First-principles data

Crystal	Symmetry	Theory	Result
SrAlB3O6F2	P21/c	r²SCAN	11 component of the elastic stiffness tensor in Voigt notation 78.5 GPa; 12 component of the elastic stiffness tensor in Voigt notation 63.5 GPa; 13 component of the elastic stiffness tensor in Voigt notation 41.1 GPa; 22 component of the elastic stiffness tensor in Voigt notation 151 GPa; 23 component of the elastic stiffness tensor in Voigt notation 45.1 GPa; 33 component of the elastic stiffness tensor in Voigt notation 104 GPa
UW3O11	Pmma, orthorhombic	r²SCAN+U	per-atom electron population of the occupied U(6d) states 1.5; DOS-weighted average of E − EF over occupied U 6d states -6.20 eV; per-atom electron population of the occupied U(5f) states 2.5; DOS-weighted average of E − EF over occupied U 5f states -3.52 eV; per-atom electron population of the occupied W(5d) states 3.1; DOS-weighted average of E − EF over occupied W 5d states -6.24 eV